Simulation summary

HSE06 hybrid DFT predicts that ordered CuGaSe₀.₅S₁.₅ (space group C2) (remark: doubtful: it includes the strain energy of another functional's geometry) has a ΔH_mix relative to CuGaSe₂ (I4̄2d) and CuGaS₂ (I4̄2d) of 5.438 meV atom⁻¹.
HSE06 hybrid DFT gives CuGaSeS (space group Cc) (remark: doubtful: it includes the strain energy of another functional's geometry) a ΔH_mix relative to CuGaSe₂ (I4̄2d) and CuGaS₂ (I4̄2d) of 5.538 meV atom⁻¹.